Computed values

crystal & case & method & remark & result \\
\hline
normal Si-Si bond in the near-interface region of SiO$_2$ on (001)-oriented Si (model 2) & 1.9 Å into the Si from interface 1, total charge 0, reaction: Si-Si + NH3 → Si-NH2 + H-Si & RPBE & one path at one site in one model; an end point may not be fully relaxed; the path dips below its start; not checked against measurements & E$_{IS}$ − E(site⁰) − E(NH$_3$, gas) 0.75 eV \\
near-interface regular Si–O bond, a-HfO$_2$ on a-SiO$_2$ & 1.3 Å into the amorphous SiO2 from interface 1, total charge 0, reaction: among the atoms of Si-O + NH3, a step that breaks Hf-O, Hf-O, Si-O, Si-N and N-H and forms Si-N and O-H & r2SCAN+rVV10 & one path at one site in one model; may include a change elsewhere in the stack; not checked against measurements & E$_{IS}$ − E(site⁰) − E(NH$_3$, gas) -0.12 eV; energy change from the isolated neutral site and gaseous NH$_3$ to the final state 0.38 eV \\